Computed values

## YCrPt6 (P4/mmm), neutral Pt vacancy (V_Pt) (next to 8 Pt and 4 Y), 32-site supercell, all Δμ = 0 relative to the elemental phases
MACE-MPA-0 (machine-learned potential) results
defect formation energy: 1.5 eV